DFT results

| compound | functional | remark | result |
|---|---|---|---|
| amorphous 84.4HfO2–9.2Y2O3–6.4La2O3 (mol%) | r2SCAN+rVV10 | a learned potential made the glass | density ρ 8.334 g/cc; Young's modulus 124 GPa; average cation coordination 6.39; average bond length d_avg 2.184 Å; formation energy E_f -3.77 eV per atom |
| a-Hf0.77Al0.23O1.348N0.358 | r2SCAN+rVV10 | a learned potential made the glass | density ρ 8.667 g/cc; Young's modulus 165 GPa; average cation coordination 5.85; average bond length d_avg 2.070 Å; formation energy E_f -3.17 eV per atom |
| a-Si31Te60Se9 | r2SCAN | a learned potential made the glass | εs 9.42 |
| amorphous 51.5Ta2O5–30.3SiO2–18.2TeO2 (mol%) | r2SCAN with HSE06's shift | a learned potential made the glass | calculated Tauc optical gap 4.62 eV; refractive index n at λ = 633 nm 1.964 |